Crystal, Space group, Functional, Result
CaZrNI3, P21/c, r2SCAN+rVV10, electron density-of-states effective mass 0.66 mₑ; smallest principal value of the conduction-band effective mass tensor 0.29 mₑ; CB to CB+1 separation ΔE at the CBM k-point 1.55 eV; hole DOS mass 1.57 mₑ; lowest hole effective mass in any crystal direction 1.09 mₑ; separation ΔE between the top valence band and the next lower band at the hole band edge 0.08 eV
tetragonal SrCa3Zr4O12, No. 105, PBEsol, theoretical band gap E_g 3.78 eV
tetragonal KNb4O6, No. 123, r2SCAN, resistivity ρ at 300 K 54.8 μΩ cm
tetragonal NiGa2Se4, No. 87, r2SCAN+rVV10, ε(0) 11.5